Computed values

r2SCAN on HSE06 geometries gives a substitutional cadmium impurity at the germanium site in rutile germanium dioxide (space group P42/mnm, no. 136) (charge 0, spin 1, about D2h symmetry, nucleus: O with 3 Ge at 1.88 to 1.89 Å, 4.36 Å from the atom with the most spin, mean of 2 alike) a quadrupole coupling eQVzz/h of ¹⁷O of 7.98 MHz and a net spin on the atom (in its Voronoi cell) of 0.041 electrons. PBEsol on HSE06 geometries gives the titanium–vacancy complex (Ti_{Hf}–V_{O}) in hafnon (hafnium silicate) (charge +1, spin 1/2, about Cs symmetry, nucleus: O with 1 Si at 1.62 Å, 1 Ti at 2.07 Å and 1 Hf at 2.29 Å, 2.07 Å from the atom with the most spin, mean of 2 alike) (remark: the sign means little, as η is near 1) a quadrupole coupling eQVzz/h of ¹⁷O of -2.86 MHz. r2SCAN on HSE06 geometries predicts that the carbon–silicon complex (C_{O}–Si_{Hf}) in ordered Hf0.5Zr0.5O2 (space group Pc, no. 7) (polar orthorhombic phase, Hf and Zr in alternate (001) planes, charge -1, spin 1/2, on the O site with 2 Hf and 2 Zr at a mean 2.19 Å, about C1 symmetry, nucleus: O with 1 Si at 1.68 Å and 2 Zr at 2.07 to 2.27 Å, 2.64 Å from the atom with the most spin) (remark: this charge is never the stable one) has a quadrupole coupling eQVzz/h of ¹⁷O of 2.99 MHz and a net spin on the atom (in its Voronoi cell) of 0.033 electrons. r2SCAN on HSE06 geometries predicts that the fluorine–zinc complex (F_{O}–Zn_{Ga}) in β-gallium oxide (space group C2/m, no. 12) (charge +1, spin 1/2, on the Ga site with 4 O at a mean 1.84 Å and the O site with 3 Ga at a mean 1.91 Å, about C1 symmetry, nucleus: O with 2 Ga at 1.90 to 2.03 Å and 1 Zn at 1.96 Å, with the most spin) has a quadrupole coupling eQVzz/h of ¹⁷O of -6.80 MHz and a net spin on the atom (in its Voronoi cell) of 0.590 electrons. r2SCAN on HSE06 geometries gives a substitutional iridium impurity at the indium site in bixbyite indium oxide (space group Ia-3, no. 206) (charge +3, spin 3/2, on the In site with 6 O at a mean 2.18 Å, about S6 symmetry, nucleus: O with 1 Ir at 1.93 Å and 3 In at 2.27 to 2.38 Å, 1.93 Å from the atom with the most spin, mean of 6 alike) a quadrupole coupling eQVzz/h of ¹⁷O of -4.39 MHz and a net spin on the atom (in its Voronoi cell) of 0.167 electrons. r2SCAN on HSE06 geometries gives a vacancy of O next to a vacancy of O in ZrSiO4 (space group I41/amd) (charge -3, spin 1/2, about C1 symmetry, nucleus: O with 1 Si at 1.70 Å and 2 Zr at 2.10 to 2.20 Å, 3.8 Å from the atom with the most spin) (remark: the sign means little, as η is near 1) a quadrupole coupling eQVzz/h of ¹⁷O of -2.36 MHz. r2SCAN on HSE06 geometries gives the sodium–vacancy complex (Na_{Zn}–V_{O}) in zinc oxide (ZnO) (charge 0, spin 1/2, about Cs symmetry, nucleus: O with 4 Zn at 1.93 to 2.01 Å, 3.24 Å from the atom with the most spin, mean of 2 alike) (remark: this charge is never the stable one) a quadrupole coupling eQVzz/h of ¹⁷O of -0.74 MHz and a net spin on the atom (in its Voronoi cell) of 0.031 electrons. r2SCAN on HSE06 geometries predicts that the carbon–yttrium complex (C_{O}–Y_{Hf}) in hafnium oxide (HfO2) (space group Pca21, no. 29) (charge 0, spin 1/2, on the O site with 4 Hf at a mean 2.18 Å, about C1 symmetry, nucleus: O with 3 Hf at 2.04 to 2.14 Å, 2.68 Å from the atom with the most spin) (remark: the electron may be partly the host's own) has a quadrupole coupling eQVzz/h of ¹⁷O of 1.48 MHz and a net spin on the atom (in its Voronoi cell) of 0.039 electrons. DD-PBE0 on HSE06 geometries gives the gallium–copper complex (Ga_{Al}–Cu_{i}) in sapphire (alumina) (charge 0, spin 1/2, about C3 symmetry, nucleus: O with 4 Al at 1.81 to 1.99 Å, 4.33 Å from the atom with the most spin, mean of 3 alike) (remark: this charge is never the stable one; the sign means little, as η is near 1) a quadrupole coupling eQVzz/h of ¹⁷O of -2.26 MHz. r2SCAN on HSE06 geometries gives the nitrogen–yttrium complex (N_{O}–Y_{La}) in hexagonal lanthanum oxide (charge 0, spin 1/2, on the O site with 6 La at a mean 2.73 Å, about Cs symmetry, nucleus: O with 4 La at 2.36 to 2.45 Å, 5.01 Å from the atom with the most spin, mean of 2 alike) a quadrupole coupling eQVzz/h of ¹⁷O of -0.48 MHz and a net spin on the atom (in its Voronoi cell) of 0.008 electrons. r2SCAN on HSE06 geometries predicts that the antimony–zinc complex (Sb_{Sn}–Zn_{Sn}) in rutile tin dioxide (space group P42/mnm, no. 136) (charge 0, spin 1/2, about Cs symmetry, nucleus: O with 2 Sn at 2.13 to 2.16 Å and 1 Zn at 2.27 Å, with the most spin) has a quadrupole coupling eQVzz/h of ¹⁷O of -11.2 MHz and a net spin on the atom (in its Voronoi cell) of 0.787 electrons. r2SCAN on HSE06 geometries gives a substitutional ruthenium impurity at the titanium site in rutile (titanium dioxide) (charge +1, spin 3/2, about D2h symmetry, nucleus: O with 3 Ti at 1.94 to 1.99 Å, 4.57 Å from the atom with the most spin, mean of 8 alike) (remark: the sign means little, as η is near 1) a quadrupole coupling eQVzz/h of ¹⁷O of 1.21 MHz. r2SCAN on HSE06 geometries predicts that a substitutional vanadium impurity at the titanium site in tetragonal strontium titanate (space group I4/mcm, no. 140) (charge 0, spin 1/2, about C1 symmetry, nucleus: O with 1 Ti at 1.89 Å, 1 V at 2.02 Å and 2 Sr at 2.69 to 2.70 Å, 2.02 Å from the atom with the most spin) (remark: some of the distortion may be the host's own) has a quadrupole coupling eQVzz/h of ¹⁷O of -1.26 MHz and a net spin on the atom (in its Voronoi cell) of -0.011 electrons. PBEsol on HSE06 geometries predicts that a substitutional vanadium impurity at the zirconium site in monoclinic zirconia (charge -1, spin 1, about C1 symmetry, nucleus: O with 2 Zr at 2.03 to 2.05 Å and 1 V at 2.05 Å, 2.05 Å from the atom with the most spin) (remark: the sign means little, as η is near 1) has a quadrupole coupling eQVzz/h of ¹⁷O of -1.21 MHz. r2SCAN on HSE06 geometries predicts that the zirconium–lithium complex (Zr_{Si}–Li_{i}) in alpha-quartz silica (charge 0, spin 1/2, about C2 symmetry, nucleus: O with 2 Si at 1.60 to 1.62 Å, 3.86 Å from the atom with the most spin, mean of 2 alike) has a quadrupole coupling eQVzz/h of ¹⁷O of -4.81 MHz and a net spin on the atom (in its Voronoi cell) of 0.002 electrons. r2SCAN on HSE06 geometries predicts that the nitrogen–oxygen complex (N_{O}–O_{N}) in sinoite (disilicon dinitride oxide) (charge -1, spin 1/2, about C1 symmetry, nucleus: O with 2 Si at 1.62 Å, 3.5 Å from the atom with the most spin) (remark: this charge is never the stable one) has a quadrupole coupling eQVzz/h of ¹⁷O of -5.22 MHz and a net spin on the atom (in its Voronoi cell) of 0.037 electrons. r2SCAN on HSE06 geometries gives the sodium–titanium complex (Na_{Mg}–Ti_{Mg}) in magnesium oxide (MgO) (charge 0, spin 1/2, about Cs symmetry, nucleus: O with 1 Ti at 1.98 Å, 4 Mg at 2.04 to 2.22 Å and 1 Na at 2.24 Å, 1.98 Å from the atom with the most spin) a quadrupole coupling eQVzz/h of ¹⁷O of 1.16 MHz and a net spin on the atom (in its Voronoi cell) of -0.007 electrons.